First-principles data

AgBi₂O₆Rh (R3, #146) | r2SCAN meta-GGA | electron DOS effective mass: 2.1 m₀ | conduction band effective density of states Nc at room temperature: 7.5e+19 per cm³ | energy offset of the second conduction band from the first: 1.92 eV | hole effective mass mh*: 1.7 m₀ | DOS effective mass m*_DOS (holes): 5.1 m₀ | effective valence band density of states (300 K): 2.9e+20 per cm³
K₅NpO₆ (C2/m, #12) | r2SCAN meta-GGA | electron DOS effective mass: 41 m₀ | conduction band effective density of states Nc at room temperature: 6.5e+21 per cm³ | energy offset of the second conduction band from the first: 0.90 eV | hole effective mass mh*: 9.6 m₀ | DOS effective mass m*_DOS (holes): 12 m₀ | effective valence band density of states (300 K): 1.1e+21 per cm³
As₂MnO₈Zn₂ (P1̄, #2) | r²SCAN+U | electron DOS effective mass: 0.36 m₀ | conduction band effective density of states Nc at room temperature: 5.4e+18 per cm³ | E(next same-spin CB) − E(lowest CB): 2.04 eV | hole effective mass mh*: 15 m₀ | DOS effective mass m*_DOS (holes): 15 m₀ | effective valence band density of states (300 K): 1.5e+21 per cm³
AcNp₂Rb₃S₆ (C2/m, #12) | r²SCAN+rVV10 | electron DOS effective mass: 0.67 m₀ | conduction band effective density of states Nc at room temperature: 1.4e+19 per cm³ | E(next same-spin CB) − E(lowest CB): 0.37 eV | ΔE from CBM to opposite-spin CBM: 0.31 eV | hole effective mass mh*: 1.8 m₀ | DOS effective mass m*_DOS (holes): 2.0 m₀
cuprous oxide (Cu₂O) (I4₁/amd, #141) | r2SCAN meta-GGA | electron DOS effective mass: 0.91 m₀ | conduction band effective density of states Nc at room temperature: 2.2e+19 per cm³ | energy offset of the second conduction band from the first: 1.84 eV | hole effective mass mh*: 2.7 m₀ | DOS effective mass m*_DOS (holes): 16 m₀ | effective valence band density of states (300 K): 1.6e+21 per cm³; vs measured: Cu2O (phase not stated): hole mass 0.58 m_e (polaron mass, lighter of two hole masses, at 5 K or lower, cyclotron resonance)
double perovskite O₆SbSmSr₂ | r2SCAN meta-GGA | electron DOS effective mass: 0.54 m₀ | conduction band effective density of states Nc at room temperature: 9.8e+18 per cm³ | energy offset of the second conduction band from the first: 0.01 eV | hole effective mass mh*: 6.8 m₀ | DOS effective mass m*_DOS (holes): 11 m₀ | effective valence band density of states (300 K): 9.6e+20 per cm³
BrF₂KPb (Cmcm, #63) | r2SCAN meta-GGA | electron DOS effective mass: 1.8 m₀ | conduction band effective density of states Nc at room temperature: 6.1e+19 per cm³ | energy offset of the second conduction band from the first: 0.33 eV | hole effective mass mh*: 3.2 m₀ | DOS effective mass m*_DOS (holes): 4.7 m₀ | effective valence band density of states (300 K): 2.6e+20 per cm³
cubic strontium magnesium tungstate | r2SCAN meta-GGA | electron DOS effective mass: 4.1 m₀ | conduction band effective density of states Nc at room temperature: 2.1e+20 per cm³ | energy offset of the second conduction band from the first: 0.14 eV | hole effective mass mh*: 2.0 m₀ | DOS effective mass m*_DOS (holes): 5.7 m₀ | effective valence band density of states (300 K): 3.4e+20 per cm³